With r2SCAN, we obtain for CaLa3Pt3 [R-3] a ρ × λ (worst axis) of 37.4 ×10⁻¹⁶ Ω m².
With r2SCAN+rVV10, we obtain for Bi8Ca4Pd3 [P-4m2] a ρ × λ (worst axis) of 67.2 ×10⁻¹⁶ Ω m².